Calculated properties

rev-vdW-DF2 run on P substituting for one Si atom at a depth of 2.1 Å in Sc-terminated ScSi(010), axes labelled so that c < a < b (remark: run without spin, though it may be magnetic) finished: P height above the topmost atoms of the clean surface = -2.20 Å, Δr(P) relative to the lattice site = 0.13 Å, shortest d(P–Sc) = 2.63 Å, shortest d(P–Si) = 2.64 Å, Bader net atomic charge Q(P) = -1.64 e, largest host-lattice atomic displacement u_max = 0.08 Å